Q: What does LDA give for Hf3Se2Te4 in P3m1 (remark: doubtful: it includes the strain energy of another functional's geometry)?
A: The E_form is -0.98 eV per atom.

Q: What does LAK give for ZnNiLa2Se6 in R-3 (remark: doubtful: it includes the strain energy of another functional's geometry)?
A: The E_form is -1.17 eV per atom.

Task: estimate the PBE result for Rb2LiInCl6 in P4/mmm (remark: doubtful: it includes the strain energy of another functional's geometry).
Answer: E_form -1.62 eV per atom

Q: What does PET-OMat-S (machine-learned potential) give for Sn4Fe3Ru in R3?
A: The E_form is 0.15 eV per atom.

Q: What does PBE give for NiPtV2Si2 in R3m (remark: doubtful: it includes the strain energy of another functional's geometry)?
A: The E_form is -0.38 eV per atom.

Measurements on Al2Au (Fm-3m) find a formation enthalpy of -30.2 kcal/mol (298 K).
Task: estimate the PBEsol result for purple gold (Al2Au).
Answer: E_form -0.46 eV per atom

Q: What does PET-OMat-S (machine-learned potential) give for HfSSe in P2/m (remark: doubtful: it includes the strain energy of another functional's geometry)?
A: The E_form is -1.46 eV per atom.

Q: What does SevenNet-l3i5+D3(BJ) (machine-learned potential) give for Al2CO in F-43m?
A: The E_form is -1.15 eV per atom.

Q: What does LDA give for Sn3SrO4 in Cm (remark: doubtful: it includes the strain energy of another functional's geometry)?
A: The E_form is -1.82 eV per atom.

Q: What does LDA give for Pb6C5Ge in P3m1 (remark: doubtful: it includes the strain energy of another functional's geometry)?
A: The E_form is 1.39 eV per atom.

Q: What does PBEsol give for Al5P4Sb in I-4?
A: The E_form is -0.46 eV per atom.

Q: What does PBE give for LuGe2TaO6 in P4/mmm (remark: doubtful: it includes the strain energy of another functional's geometry)?
A: The E_form is -1.94 eV per atom.

Task: estimate the PET-OMat-S (machine-learned potential) result for Ti5Hf2N7 in C2/m (C2/m configuration, 48% heteroatomic pairs).
Answer: E_form -1.78 eV per atom

Q: What does PBE+D3(BJ) give for MoWS2Se2 in Pm?
A: The E_form is -0.80 eV per atom.

Q: What does PBE give for Tm3Fe2Si3 in Cmcm?
A: The E_form is -0.69 eV per atom.

Experiment gives CdAu (phase not stated) a formation enthalpy of -9.28 kcal/mol (298.15 K).
Q: What does r²SCAN give for CdAu in P6_3/mmc?
A: The E_form is -0.19 eV per atom.

Task: estimate the SevenNet-0+D3(BJ) (machine-learned potential) result for PbGeO4 in Pmn2_1.
Answer: E_form -1.26 eV per atom

Task: estimate the PBEsol result for HfZr4O10 in I4/mmm.
Answer: E_form -3.54 eV per atom

Q: What does r²SCAN give for TiSiO4 in F-43m (initial structure: F-43m) (remark: doubtful: it includes the strain energy of another functional's geometry)?
A: The E_form is -3.03 eV per atom.

Q: What does PBE+U give for NbVPrO6 in C2?
A: The E_form is -3.15 eV per atom.

Q: What does PBEsol give for AlV6Sb in Pm-3 (remark: doubtful: it includes the strain energy of another functional's geometry)?
A: The E_form is -0.16 eV per atom.

Q: What does WC give for AlInO3 in R-3c (remark: doubtful: it includes the strain energy of another functional's geometry)?
A: The E_form is -2.27 eV per atom.

Task: estimate the MACE-MPA-0 (machine-learned potential) result for TlNaI2 in P4/mmm.
Answer: E_form -1.00 eV per atom

Task: estimate the PBEsol result for Al3InAs4 in Amm2.
Answer: E_form -0.36 eV per atom

Q: What does r²SCAN give for VBiS4 in P-6m2 (remark: doubtful: it includes the strain energy of another functional's geometry)?
A: The E_form is -0.28 eV per atom.

Task: estimate the WC result for TaNb3P4 in Pmm2.
Answer: E_form -1.08 eV per atom

Q: What does PBE+U give for Al2V2Rb2O7 in P1?
A: The E_form is -2.55 eV per atom.

In the lab, NbLiO3 (R3c) shows a formation enthalpy of -1338 kJ/mol.
Q: What does LDA give for paraelectric NbLiO3 (remark: doubtful: it includes the strain energy of another functional's geometry)?
A: The E_form is -2.88 eV per atom.

Task: estimate the MACE-MPA-0 (machine-learned potential) result for Ti2PbSiO6 in P4/mmm.
Answer: E_form -2.13 eV per atom

Q: What does vdW-DF-cx give for ZnCd3O4 in Pmm2?
A: The E_form is -1.19 eV per atom.

Q: What does MACE-MPA-0 (machine-learned potential) give for SnCSi2O8 in Pm?
A: The E_form is -1.73 eV per atom.

Q: What does PET-OMat-S (machine-learned potential) give for Hf4S3Se3Te2 in Pm (remark: doubtful: it includes the strain energy of another functional's geometry)?
A: The E_form is -1.28 eV per atom.